First-principles data

| Formula | Space group | Case | Functional | Remark | Result |
|---|---|---|---|---|---|
| C54 TiSi2 | Fddd | with a the shortest axis and c the longest | r2SCAN + SOC | not checked against measurements | G/A (ballistic) across (111) 0.640 ×10¹⁵ S/m²; ⟨G/A⟩ in the ballistic limit, averaged over all plane normals 0.618 ×10¹⁵ S/m² |
| Zr5Sn4 | P63/mcm | r2SCAN structure | DFT-r2SCAN | - | G/A (ballistic) across (0001) 0.408 ×10¹⁵ S/m²; G/A (ballistic) across (10-10) 0.245 ×10¹⁵ S/m²; G/A (ballistic) across (11-20) 0.248 ×10¹⁵ S/m²; G/A (ballistic) across (10-11) 0.371 ×10¹⁵ S/m² |
| V3CAs | Cmcm | r2SCAN structure, axes a < c < b | DFT-PBEsol | - | G/A (ballistic) across (111) 0.664 ×10¹⁵ S/m² |
| YCo2B2 | I4/mmm | - | TASK | not checked against measurements | G/A (ballistic) across (001) 0.663 ×10¹⁵ S/m²; G/A (ballistic) across (100) 0.428 ×10¹⁵ S/m²; G/A (ballistic) across (110) 0.477 ×10¹⁵ S/m²; G/A (ballistic) across (101) 0.480 ×10¹⁵ S/m²; G/A (ballistic) across (111) 0.486 ×10¹⁵ S/m²; ⟨G/A⟩ in the ballistic limit, averaged over all plane normals 0.524 ×10¹⁵ S/m² |
| ScRhGe | Pnma | r2SCAN structure, axes b < a < c | r2SCAN + SOC | - | G/A (ballistic) across (001) 0.241 ×10¹⁵ S/m²; G/A (ballistic) across (100) 0.226 ×10¹⁵ S/m²; G/A (ballistic) across (010) 0.319 ×10¹⁵ S/m²; G/A (ballistic) across (110) 0.298 ×10¹⁵ S/m²; G/A (ballistic) across (101) 0.253 ×10¹⁵ S/m²; G/A (ballistic) across (011) 0.317 ×10¹⁵ S/m² |
| LuRe2 | P63/mmc | r2SCAN structure | DFT-PBEsol | - | G/A (ballistic) across (0001) 0.645 ×10¹⁵ S/m²; G/A (ballistic) across (10-10) 0.531 ×10¹⁵ S/m²; G/A (ballistic) across (11-20) 0.548 ×10¹⁵ S/m²; G/A (ballistic) across (10-11) 0.600 ×10¹⁵ S/m² |
| Heusler ScAg2In | - | r2SCAN structure | DFT-r2SCAN | - | G/A (ballistic) across (001) 0.470 ×10¹⁵ S/m²; G/A (ballistic) across (110) 0.477 ×10¹⁵ S/m²; G/A (ballistic) across (111) 0.510 ×10¹⁵ S/m² |
| LaCoGe3 | I4mm | r2SCAN structure | DFT-HSE06 | - | G/A (ballistic) across (001) 0.374 ×10¹⁵ S/m²; G/A (ballistic) across (100) 0.339 ×10¹⁵ S/m²; G/A (ballistic) across (110) 0.351 ×10¹⁵ S/m²; G/A (ballistic) across (101) 0.358 ×10¹⁵ S/m²; G/A (ballistic) across (111) 0.355 ×10¹⁵ S/m² |
| NiPd2Te2 | Ibam | r2SCAN structure, axes c < a < b | LAK | - | G/A (ballistic) across (111) 0.433 ×10¹⁵ S/m² |
| C49 zirconium disilicide | - | r2SCAN structure, axes c < a < b | r2SCAN + SOC | - | G/A (ballistic) across (001) 0.371 ×10¹⁵ S/m²; G/A (ballistic) across (100) 0.328 ×10¹⁵ S/m²; G/A (ballistic) across (010) 0.207 ×10¹⁵ S/m²; G/A (ballistic) across (110) 0.325 ×10¹⁵ S/m²; G/A (ballistic) across (101) 0.343 ×10¹⁵ S/m²; G/A (ballistic) across (011) 0.366 ×10¹⁵ S/m² |
| La2Te5 | Cmcm | r2SCAN structure, axes a < c < b | DFT-PBEsol | without dispersion, so weakly bound layers or chains may lie too far apart | G/A (ballistic) across (111) 0.348 ×10¹⁵ S/m² |
| TiNi2Cu | Pmmn | r2SCAN structure, axes a < c < b | LAK | - | G/A (ballistic) across (001) 0.440 ×10¹⁵ S/m²; G/A (ballistic) across (100) 0.774 ×10¹⁵ S/m²; G/A (ballistic) across (010) 0.726 ×10¹⁵ S/m²; G/A (ballistic) across (110) 0.703 ×10¹⁵ S/m²; G/A (ballistic) across (101) 0.625 ×10¹⁵ S/m²; G/A (ballistic) across (011) 0.552 ×10¹⁵ S/m² |